DFT results

Ho2O3 in P-3m1 by r²SCAN → binding energy of a hydrogen-like acceptor 75.18 meV, orbital radius of a hydrogen-like acceptor 5.3 Å, binding energy of a hydrogen-like donor 50.07 meV, orbital radius of a hydrogen-like donor 7.7 Å, static permittivity that screens a point charge 18.4
trigonal CrO₆ScTe in P3̄1c by r2SCAN+U, quasi-harmonic to first order → mean linear thermal expansion at 300 K by r2SCAN+U 5.5 10⁻⁶/K, mean linear thermal expansion from 300 to 1000 K by r2SCAN+U 7.0 10⁻⁶/K, mean Grüneisen parameter at 300 K by r2SCAN+U 1.05, thermal pressure coefficient at 300 K by r2SCAN+U 2.76 MPa/K, thermal expansion along a at 300 K by r2SCAN+U 4.4 10⁻⁶/K, thermal expansion along b at 300 K by r2SCAN+U 4.4 10⁻⁶/K
monoclinic Bi₇Cu₁₆O₃₂Se in C2 by r2SCAN+U (remark: the magnetic order is undecided) → net moment 0.05 μB/atom
Y3Ni3Cu in Cmcm by r²SCAN → net moment 0.00 μB/atom